Simulation summary

Zr3Pt in Pm-3n; DFT (r2SCAN); mean Bader basin volume (Zr) 17.0 Å³; mean Bader basin volume (Pt) 29.7 Å³
YV2B6 in P6/mmm; DFT (r2SCAN); mean Bader basin volume (Y) 11.3 Å³; mean Bader basin volume (V) 9.5 Å³; mean Bader basin volume (B) 9.0 Å³
BeSeO4·4H2O in Cmce; r2SCAN+rVV10; mean Bader basin volume (Be) 1.4 Å³; mean Bader basin volume (H) 1.5 Å³; mean Bader basin volume (Se) 8.6 Å³; mean Bader basin volume (O) 19.0 Å³
Na3Tl3SnO8 in No. 166; DFT (r2SCAN); mean Bader basin volume (Na) 8.4 Å³; mean Bader basin volume (Tl) 16.3 Å³; mean Bader basin volume (Sn) 10.1 Å³; mean Bader basin volume (O) 15.7 Å³